Simulation summary

a-SiO2 terminated by OH at an areal density of 4.1 nm⁻², band of the Si-O stretch of OH bonded to Si (mixed with the motion of the slab's own bonds; 4 modes per cell) at the reacting site before the step O-H* + SiH3(NiPr2) → O-SiH3* + HNiPr2, 1.5 nm² cell by r²SCAN+rVV10 (remark: not checked against measurements; one small patch, and a learned potential made the glass) -> surface-normal component of the infrared intensity per cell 240 km/mol